Calculated properties

low-density a-InGaZnO4 (ρ = 4.75 g/cm³), O atom (of a hydroxyl; neighbours Zn at 2.05 Å (which has 5 O), In at 2.21 Å (5 O), In at 2.37 Å (6 O); H at 0.981 Å; 0.98 Å from the defect) at interstitial H (charge +1; as a hydroxyl; nearest metals In at 2.6 Å, In at 2.6 Å, Zn at 2.8 Å, In at 2.8 Å and Zn at 3.0 Å), broadening width 1 eV, energies corrected to reproduce the experimental peak in ZnO by LAK with a full core hole on r2SCAN geometries (remark: not checked against measurements; a learned potential made the glass) → peak cross-section of the O K-edge absorption (1st of 2 peaks) 1.16 Mb, peak cross-section of the O K-edge absorption (2nd of 2 peaks) 0.38 Mb